{"compound": "YPt2Cu", "space_group": "I4/mmm", "method": "M06-SX", "calculated band gap [eV]": 0.00}